Simulation summary

When Sn3Ge2SiN8 in Pm is calculated with SevenNet-l3i5 (machine-learned potential), the volume is 14.3 Å³/atom. When Nb₂CN in No. 74 (uniaxial [100] strain of +1%) is calculated with PBE, the volume is 11.1 Å³/atom.